{"compound": "reaction AlH2(Cp)* → AlH(Cp)* + H* on Ni2Al3(10-11)", "method": "non-spin-polarized r2SCAN+rVV10//rev-vdW-DF2 in VASP", "remark": "the same calculation in rev-vdW-DF2 missed its lab check; these minima needn't be the lowest", "forward barrier from the local minimum just before the transition state [eV]": 0.124, "reverse barrier from the local minimum just after the transition state [eV]": 0.040}
{"compound": "reaction Mo(N(CH3)2)(NH2)* → Mo(N(CH3)2)(NH)* + H* on β-Mo2N(001)", "method": "non-spin-polarized r2SCAN+rVV10//rev-vdW-DF2 in VASP", "remark": "the same calculation in rev-vdW-DF2 missed its lab check; these minima needn't be the lowest", "forward barrier from the local minimum just before the transition state [eV]": 1.169, "reverse barrier from the local minimum just after the transition state [eV]": 1.262}